crystal & space group & system & theory & remark & result \\
\hline
InGa2As2Sb & Cm & - & r²SCAN & doubtful: the gap is so narrow that the bands may be inverted & hole mass (harmonic mean over directions) 0.053 m_e \\
CsAcSSe & R3m & - & GGA-PBEsol & doubtful & hole mass (harmonic mean over directions) 0.882 m_e \\
In₄Ga₂ScAlO₁₂ & P1 & - & GGA-PBEsol & doubtful: it relaxed to a cell whose proportions differ from the given one's by over 8% & hole mass (harmonic mean over directions) 2.261 m_e; energy of mixing from In2GaAlO6 and In2GaScO6 in the P1 structure -1.873 meV/atom \\
LiAg₃Bi₄Zr₂O₈Se₄ & C222 & - & r²SCAN & doubtful & hole mass (harmonic mean over directions) 0.550 m_e \\
ordered Mg₀.₂₅Hg₀.₂₅Zn₀.₅Te₀.₅Se₀.₅ & C2 & - & r²SCAN & - & hole mass (harmonic mean over directions) 0.295 m_e; energy of mixing from MgHgZn2Se4 and MgHgZn2Te4 in the I-42m structure 9.690 meV/atom \\
YSI & Pmmn & sheet, 1 layer & r²SCAN+D3(BJ) & - & hole mass (harmonic mean over directions) 0.474 m_e \\
thallium bismuth telluride Tl₅BiTe₄ & C2/m & - & LDA & doubtful: the gap is so narrow that the bands may be inverted & hole mass (harmonic mean over directions) 0.266 m_e \\
PuBr3-type neodymium(III) bromide & - & two-dimensional crystal, layer count 1 & mTASK & - & hole mass (harmonic mean over directions) 0.571 m_e; largest spin moment on one atom 2.935 μB \\